formula  system  theory  remark  result
Si₂H₆ on CH₂CHCH₂-covered, Si-terminated NiSi₂(111) (CH₂CHCH₂ coverage 5.2 nm⁻²)  slab area 1.15 × 10⁻¹⁴ cm² per cell  optB88-vdW//rev-vdW-DF2  the same calculation in rev-vdW-DF2 missed its lab check on clean surfaces; the surface itself rearranges; the layer rearranges into a lower form than its reference; the search may have missed a lower arrangement of the layer  adsorption energy (negative if bound) -0.58 eV; change in adsorption energy from the clean surface (positive if weaker) -0.14 eV
HCl on Cl-precovered (3.1 Cl/nm²) Ru/Si-terminated CsCl-type RuSi(110)  slab area 0.97 × 10⁻¹⁴ cm² per cell  rev-vdW-DF2  this method missed its lab check on clean surfaces; an adsorbed state may be short-lived  adsorption energy (negative if bound) -0.23 eV; change in adsorption energy from the clean surface (positive if weaker) 0.02 eV
SiH3Cl adsorbed on Si-terminated tetragonal MoSi2(112) precovered with 3.6 (Cp) per nm²  1.65 nm² cell  r²SCAN+rVV10//rev-vdW-DF2  the same calculation in rev-vdW-DF2 missed its lab check on clean surfaces; the search may have missed a lower arrangement of the layer  adsorption energy (negative if bound) -0.32 eV
SiH2(NHtBu)2 adsorbed on a free monolayer of MoS2, with one top S in 16 missing  intact molecule, surface coverage 0.72 nm^-2  rev-vdW-DF2//r²SCAN+rVV10  not checked against measurements  adsorption energy (negative if bound) -0.68 eV
Ru(EtCp)2 adsorbed on Ge(100)-(2×1), with one OH and one H on each dimer, and every OH on the same side of the row  coverage 0.78 per nm², intact  HSE06-D3//r²SCAN+rVV10  not checked against measurements  adsorption energy (negative if bound) -0.94 eV
GaMe3 adsorbed on AlN(10-10), with one NH2 on each top Al and one H on each top N  intact molecule, surface coverage 1.08 nm^-2  ωB97M-V//r²SCAN+rVV10  not checked against measurements  adsorption energy (negative if bound) -1.06 eV
SiMe3(NMe2) adsorbed on fluorinated α-Al2O3(1-102), with 8.2 terminal F and 8.2 bridging F per nm²  intact molecule, surface coverage 0.82 nm^-2  RPBE-D3//r²SCAN+rVV10  not checked against measurements; the surface is metastable, as it has a lower form; a bond of the surface opens  adsorption energy (negative if bound) -2.05 eV
N₂H₄ on Ir(211) with 12.8 preadsorbed F atoms per nm²  slab area 1.09 × 10⁻¹⁴ cm² per cell  RPBE//rev-vdW-DF2  the same calculation in rev-vdW-DF2 missed its lab check on clean surfaces; the layer rearranges into a higher form than its reference, and a lower one may exist  adsorption energy (negative if bound) -2.42 eV; change in adsorption energy from the clean surface (positive if weaker) -1.19 eV
CH2CNH adsorbed on Ni/Si-terminated NiSi(010) (axes b < a < c)  -  optB88-vdW//rev-vdW-DF2  the same calculation in rev-vdW-DF2 missed its lab check  adsorption energy (negative if bound) -2.80 eV; formation energy (against CH4(g), NH3(g) and H2(g)) 1.43 eV
HNEt2 adsorbed on bare monoclinic HfO2(-111)  intact molecule, surface coverage 0.76 nm^-2  RPBE-D3//r²SCAN+rVV10  -  adsorption energy (negative if bound) -1.45 eV
SiH₄ adsorbed on Si-terminated IrSi(011) (axes b < a < c) with 7.6 Si per nm² adsorbed beforehand  slab area 1.57 × 10⁻¹⁴ cm² per cell  optB88-vdW//rev-vdW-DF2  the same calculation in rev-vdW-DF2 missed its lab check on clean surfaces  adsorption energy (negative if bound) -0.35 eV
Sn(NMe2)4 adsorbed on bare bixbyite In2O3(111)  intact molecule, surface coverage 0.56 nm^-2  RPBE-D3//r²SCAN+rVV10  not checked against measurements; a bond of the surface opens  adsorption energy (negative if bound) -2.28 eV
SiH₂Cl₂ on the bare copper (110) surface  intact molecule, surface coverage 0.93 nm^-2  rev-vdW-DF2  the same calculation in r2SCAN+rVV10 missed its lab check; at best metastable, as a reacted form is lower in r2SCAN+rVV10  adsorption energy (negative if bound) -0.87 eV
CH3CH(CH3)OH adsorbed on Ru(0001) precovered with 1.3 dmbd per nm²  1.59 nm² cell, dmbd: 2,3-dimethylbutadiene  r²SCAN+rVV10//rev-vdW-DF2  the same calculation in rev-vdW-DF2 missed its lab check on clean surfaces  adsorption energy (negative if bound) -0.96 eV
atomic F adsorbate on the Al termination of Al₃Ta(110) after preadsorption of C₂H₅ to a surface density of 2.9 per nm²  slab area 1.4 × 10⁻¹⁴ cm² per cell  rev-vdW-DF2  this method missed its lab check on clean surfaces  adsorption energy (negative if bound) -5.43 eV; change in adsorption energy from the clean surface (positive if weaker) 0.15 eV
ZnEt2 adsorbed on hydroxylated rutile SnO2(110), with 4.7 terminal OH and 4.7 bridging OH per nm²  coverage 0.78 per nm², intact  RPBE-D3//r²SCAN+rVV10  not checked against measurements; the gap nearly closes, so it's sensitive to the cell and method; depends on the slab's thickness; at best metastable, as a reacted form is lower in r2SCAN+rVV10  adsorption energy (negative if bound) -0.61 eV